Formula  Symmetry  System  Method  Result
Li₃Fe₃TeO₈  R3̄m, #166  uniaxial [0001] strain of +1.6%  PBEsol  calculated band-gap energy 0.00 eV
Al₃Sb₂As  P3m1, #156  -  PBE0@PBE  calculated band-gap energy 1.59 eV
GeSiO4  Cmmm  -  GW (G₀W₀@LDA)  calculated lowest direct bandgap 5.502 eV
InAl₅P₂As₄  Pmm2, #25  -  PBEsol  formation energy per atom -0.42 eV atom⁻¹
CoNbO4  Cmmm  -  PBE  average DOS within approximately ±0.2 eV of the Fermi level 0.348 states/eV per atom
NiCoSeTe  -  free-standing 2D crystal  revPBE  calculated band-gap energy 0.00 eV
SnGeTe₄  Cmc2₁, #36  -  r2SCAN+rVV10  average DOS within approximately ±0.4 eV of the Fermi level 0.320 states/eV per atom
Bi₂OSCl₂  P4̄m2, #115  -  SevenNet-l3i5 (machine-learned potential)  frequency of the lowest Γ-point optical mode (negative values denote imaginary frequencies) -88.57 1/cm
Sc₂TiS₄Cl₂  I4/mmm, #139  -  PET-OMat-S (machine-learned potential)  formation energy per atom -1.54 eV atom⁻¹
RhCuAl₂  P2/m, #10  -  PBE  frequency of the lowest Γ-point optical mode (negative values denote imaginary frequencies) 116.7 1/cm
InAl₄P₂As₃  R3m, #160  uniaxial [0001] strain of -1%  PBEsol  lattice constant a 4.018 Å; c-axis lattice parameter 48.79 Å; density ρ 3.721 g/cm^3; average nearest-neighbor distance ⟨dNN⟩ 2.427 Å; shortest P–X distance (X in the first shell) 2.362 Å; longest P bond length in the first coordination shell 2.531 Å
1T-CrS₂  -  (0001) in-plane biaxial strain of +1.6%  rev-vdW-DF2  average DOS within approximately ±0.2 eV of the Fermi level 0.671 states/eV per atom; average Fermi velocity 2.747 10⁵ m/s; DOS spin polarization near EF 84.78 %; maximum local spin moment 2.347 μ_B; total energy per atom referenced to zero strain 3.770 meV atom⁻¹; average in-plane stress (σxx + σyy)/2 (tensile > 0) 2.402 GPa
YInN2  R-3m  -  PBEsol  frequency of the lowest Γ-point optical mode (negative values denote imaginary frequencies) 108.9 1/cm; mean electronic dielectric constant ε∞ 8.816; orientationally averaged refractive index in the long-wavelength limit 2.969
ScVPSb  P6₃mc, #186  15 GPa  PBE  ΔV/V -10.82 %
Ga₄P₃As  Pmm2, #25  -  SevenNet-l3i5 (machine-learned potential)  atomic volume 21.4 Å³ per atom
erniggliite (Tl₂As₂SnS₆)  -  (0001) in-plane biaxial strain of +2.4%  GLLB-SC  reciprocal of the direction-averaged inverse hole effective mass 0.819 m_e